DFT results

We ran r²SCAN ΔSCF on r²SCAN+rVV10 geometries on a surface Sn atom (bonded to 5 O, and to O of the adsorbate; 1.9 Å below the adsorbate-free surface's top heavy atom) beside reacted MoO2Cl2 (turned into Cl2FMoO2 (with F from the slab, on F and Sn)) on fluorinated rutile SnO2(110) slab with 4.7 singly coordinated and 4.7 bridge-bonded F atoms per nm² of surface (coverage = 0.78/nm2) (remark: its lab check passed, but had no case like this; other products may be lower) and found that its core-level Sn 3d5/2 binding-energy shift (relative to the substrate's own line) is -0.24 eV, its initial-state part of the Sn 3d5/2 shift (relative to the substrate's own line) is -0.29 eV and its final-state (screening) part of the Sn 3d5/2 shift (relative to the substrate's own line) is 0.05 eV.